DFT results

1. Zn<sub>2</sub>CdMg<sub>2</sub>S<sub>5</sub> [I-4m2]: GW (G0W0@r²SCAN) theoretical E<sub>g</sub> 3.90 eV
2. Ra2Ag5CmS6 [C2/m]: HSE theoretical E<sub>g</sub> 2.25 eV
3. NbBa<sub>2</sub>SbO<sub>6</sub> [Pmmn]: HSE theoretical E<sub>g</sub> 3.16 eV
4. Mn<sub>2</sub>AsP [Pmma]: r²SCAN theoretical E<sub>g</sub> 0.00 eV
5. Li<sub>2</sub>FeC<sub>2</sub>O<sub>6</sub> [P2<sub>1</sub>/c]: HSE theoretical E<sub>g</sub> 4.25 eV
6. Cs2Rb2BeSb2 [R-3m]: HSE theoretical E<sub>g</sub> 1.53 eV
7. V<sub>2</sub>NbTlO<sub>8</sub> [Pnma]: HSE theoretical E<sub>g</sub> 3.62 eV
8. C<sub>11</sub>H<sub>12</sub>O<sub>2</sub> [P-1]: HSE theoretical E<sub>g</sub> 4.11 eV